crystal	space group	case	method	ionization energy [eV]
ordered PbS0.5Se0.5	P4mm	(110)-oriented surface, 9.2 Å film	DFT-PBE	4.57